First-principles data

DFT (PBEsol) gives a (1 1 0)-oriented Ge surface (hydrogen-terminated film, 10.1 Å thick) an E_surf with the bulk solid and H₂ molecules as reference states of 0.377 J/m^2.
optB88-vdW gives a (1 1 0)-oriented zinc-blende GeSi surface (hydrogen-terminated film, 9.8 Å thick) (remark: doubtful: it includes the strain energy of another functional's geometry) an E_surf with the bulk solid and H₂ molecules as reference states of 0.267 J/m^2.
MACE-MPA-0+D3(BJ) (machine-learned potential) gives a (10-10)-oriented wurtzite CSi surface (hydrogen-terminated film, 16.0 Å thick) an E_surf with the bulk solid and H₂ molecules as reference states of -0.072 J/m^2.